First-principles data

Calculations on a C atom (in C3H6O; bonded to O and 2 C, and to O of the surface) of reacted acetone (inserted into a surface Si-O bond) on non-crystalline SiO2 carrying 4.1 OH per nm² of surface (areal coverage of 0.69 per square nanometer) with HSE06 ΔSCF on r2SCAN+rVV10 geometries (remark: its lab check passed, but had no case like this; one small patch, and a learned potential made the glass; the surface is metastable, as it has a lower form; other products may be lower) yield a core-level C 1s binding energy (from the vacuum level of the adsorbate-free surface, calibrated to one measured line) of 294.52 eV.